First-principles data

| Compound | Space group | System | Functional | Remark | Density of states within about 0.2 eV of the Fermi level [states/eV per atom] | Spin polarisation near the Fermi level [%] | Largest spin moment on one atom [μB] |
|---|---|---|---|---|---|---|---|
| intermetallic Rh7Co2(10-10) | P-31m, no. 162 | d_slab = 7.9 Å | DFT-HSE06 | not the ground state | 0.563 | -14.47 | 2.546 |